Calculations on NdOBiS2 (P4/nmm) with HSE06+D3(BJ) yield a largest spin moment on one atom of 2.831 μB. Calculations on Hf2Ti4NiSb (Pm) ((100) plane strained biaxially by +0.8%) with DFT-HSE06 yield a calculated band gap of 0.00 eV. Calculations on SC16 GaAs (uniaxial strain ∥ [111]: -1.5%) with N12 yield an energy relative to the unstrained cell of 1.797 meV/atom and a uniaxial stress, positive in tension of -1.702 GPa. With Stillinger-Weber (force field), we obtain for ordered Cd0.5Hg0.5S0.5Te0.5 (P3m1) ((11-20) plane strained biaxially by +1%) a lowest optical phonon at the zone centre (negative if imaginary) of 59.58 cm⁻¹. Calculations on Ge3C4 (C2/m) with DFT-HSE06 yield a calculated smallest direct gap of 1.816 eV. Calculations on YO2 (I41/amd) with DFT (LDA) (remark: doubtful: it includes the strain energy of another functional's geometry) yield an energy relative to the C2/m structure of 603.7 meV/atom. Calculations on Cd7S5SeTe (R3m) with PET-OMat-S (machine-learned potential) (remark: without LO-TO splitting) yield a top optical phonon of 277 cm⁻¹. Calculations on In4NP2Sb (P3m1) with r2SCAN+rVV10 yield a density of states within about 0.2 eV of the Fermi level of 0.113 states/eV per atom. With DFT-PBEsol, we obtain for Mg2TaPt4Si3 (P-4m2) a bulk modulus of 164 GPa. Calculations on Nb2VCr (P4/mmm) with MACE-MPA-0 (machine-learned potential) yield an energy of formation of 0.04 eV per atom. Calculations on TaPd (P4/nmm) with SevenNet-0 (machine-learned potential) yield an energy of formation of -0.38 eV per atom. With DFT-r2SCAN, we obtain for C2Cl4N3Sb (Cmcm) a mean electron mass of 0.83 electron masses. With DFT-HSE06, we obtain for MgLaNi2Bi2 (P-3m1) a density of states within about 0.2 eV of the Fermi level of 0.344 states/eV per atom. Calculations on ScCu7O12 (Im-3) with DFT-HSE06 yield a calculated band gap of 0.00 eV. Calculations on BaMgF4 (Cmcm) (+1% uniaxial strain along [010]) with DFT-PBEsol yield a mean electron mass of 0.50 electron masses. Calculations on Ta2MoSi2 (P4/mbm) with PBEsol+DMFT yield a largest lasting moment of a d shell in the paramagnet of 0.130 μB, a largest instantaneous moment of a d shell of 1.736 μB and a mass enhancement of the quasiparticles of 1.066.